DFT results

At the DFT (r2SCAN) level, Cr substituting for Co in Heusler TiCo2Al [Fm-3m] (1 in 16) shows a lattice parameter a of 5.824 Å, a ⟨d_NN⟩ (dopant site, 8-fold coordination) of 2.574 Å and a relative change in volume per atom of 1.298 %.
At the DFT-PBEsol level, a nickel dopant on a cobalt site (NiCo) in full-Heusler MnCo₂Ge (1 out of 16) shows a lattice parameter a of 5.662 Å, a ⟨d_NN⟩ (dopant site, 8-fold coordination) of 2.470 Å and a relative change in volume per atom of 0.467 %.
According to r2SCAN+rVV10, a germanium dopant on a tellurium site (GeTe) (6-fold site) in Te₄O₉ [R3̄] (1 out of 8) has a lattice parameter a of 9.270 Å, a cell length c of 14.00 Å, a ⟨d_NN⟩ (dopant site, 6-fold coordination) of 1.885 Å and a relative change in volume per atom of -3.903 %.
At the DFT (r2SCAN) level, a chromium dopant on a zinc site (CrZn) in wurtzite zinc monosulfide (1 out of 18) shows a lattice parameter a of 3.806 Å, a cell length c of 6.275 Å, a ⟨d_NN⟩ (dopant site, 4-fold coordination) of 2.387 Å and a relative change in volume per atom of 0.476 %.
According to DFT (r2SCAN), a lead dopant on an aluminum site (PbAl) in ordered Hf₀.₅Ti₀.₅Al₂ [F4̄3m] (1 out of 32) has a lattice parameter a of 7.375 Å, a ⟨d_NN⟩ (dopant site, 6-fold coordination) of 2.721 Å and a relative change in volume per atom of 1.346 %.
According to DFT-PBEsol, Te substituting for P (9-fold site) in Pd2P [Cmc21] (25% Te) has a lattice parameter a of 3.153 Å, a unit cell dimension b of 17.38 Å, a cell length c of 6.559 Å, a ⟨d_NN⟩ (dopant site, 9-fold coordination) of 2.784 Å and a relative change in volume per atom of 5.419 %.
According to DFT (r2SCAN), a strontium dopant on an yttrium site (SrY) in LaYOs₄ [F4̄3m] (1 out of 4) has a lattice parameter a of 7.677 Å, a ⟨d_NN⟩ (dopant site, 16-fold coordination) of 3.298 Å and a relative change in volume per atom of 1.336 %.
According to DFT (r2SCAN), TiCo₄Cu [F4̄3m] (remark: doubtful) has a lattice parameter a of 6.604 Å.
According to DFT (r2SCAN), a cesium dopant on a potassium site (CsK) (8-fold site) in K₃ZnF₆ [I4/m] (1 out of 9) has a lattice parameter a of 6.102 Å, a cell length c of 8.934 Å, a ⟨d_NN⟩ (dopant site, 8-fold coordination) of 3.009 Å and a relative change in volume per atom of 2.788 %.
At the DFT (r2SCAN) level, Y₆In₂NO [Fm3̄m] shows a lattice parameter a of 9.579 Å.
At the DFT (r2SCAN) level, Y2PTe [P63/mmc] shows a lattice parameter a of 4.115 Å, a cell length c of 14.19 Å, a density of 5.371 g/cc, a mean NN distance of 2.888 Å and a closest atom–atom distance of 2.803 Å.
According to hybrid DFT (HSE06), Cd₇S₄Se₂Te [R3m] has a lattice parameter a of 4.277 Å and a cell length c of 73.59 Å.
At the DFT (r2SCAN) level, ScPt2Zn3 [P6/mmm] shows a lattice parameter a of 5.109 Å and a cell length c of 4.276 Å.
At the DFT (r2SCAN) level, Ga substituting for Si (3-fold site) in CeCoSi2 [Cmcm] (1 in 16) shows a lattice parameter a of 4.055 Å, a unit cell dimension b of 16.42 Å, a cell length c of 4.016 Å, a ⟨d_NN⟩ (dopant site, 3-fold coordination) of 2.420 Å and a relative change in volume per atom of 0.658 %.
According to DFT-PBEsol, a silver dopant on an aluminum site (Ag_Al) in V₃Al [Pm3̄n] (doped with 12.5% silver) has a lattice parameter a of 4.757 Å, a ⟨d_NN⟩ (dopant site, 12-fold coordination) of 2.709 Å and a relative change in volume per atom of 0.356 %.
At the DFT (r2SCAN) level, CaMg₂LaAg₄ [R3̄m] shows a lattice parameter a of 5.087 Å and a cell length c of 24.33 Å.